## silicon diffusion along the Σ=13 (510)[001] symmetric tilt boundary of body-centred cubic Mo
RPBE results
remark: the same calculation in r2SCAN missed its lab check
[001] diffusion activation energy, migration plus any defect formation: 2.31 eV

## Nb transport along the Σ11 (113)/[1-10] symmetric tilt grain boundary in face-centred cubic Rh
RPBE results
remark: the same calculation in r2SCAN missed its lab check
[1-10] diffusion activation energy, migration plus any defect formation: 2.14 eV
[33-2] diffusion activation energy, migration plus any defect formation: 3.03 eV
activation energy in the easiest direction minus the bulk value: -1.29 eV
difference between grain-boundary and bulk activation energies plus segregation energy (lowest-barrier direction): -1.32 eV

## grain-boundary diffusion of Cl along the (11-22)[1-100] symmetric tilt boundary of hcp Ru
RPBE results
remark: the same calculation in r2SCAN missed its lab check
[1-100] diffusion activation energy, migration plus any defect formation: 3.47 eV
[11-2-3] diffusion activation energy, migration plus any defect formation: 2.82 eV
activation energy in the easiest direction minus the bulk value: -1.00 eV
difference between grain-boundary and bulk activation energies plus segregation energy (lowest-barrier direction): -1.82 eV

## S transport along the Σ11 (332)/[1-10] symmetric tilt grain boundary in face-centred cubic Cu
RPBE results
remark: the same calculation in r2SCAN missed its lab check
[1-10] diffusion activation energy, migration plus any defect formation: 0.53 eV
[11-3] diffusion activation energy, migration plus any defect formation: 1.12 eV
activation energy in the easiest direction minus the bulk value: -0.75 eV
difference between grain-boundary and bulk activation energies plus segregation energy (lowest-barrier direction): -1.33 eV

## grain boundary diffusion of Nb along the Σ5 (210)[001] symmetric tilt grain boundary in fcc Ir
r2SCAN results
remark: this method missed its lab check; may depend on the cell's width
[1-20] diffusion activation energy, migration plus any defect formation: 3.09 eV
activation energy in the easiest direction minus the bulk value: -1.38 eV
difference between grain-boundary and bulk activation energies plus segregation energy (lowest-barrier direction): -1.58 eV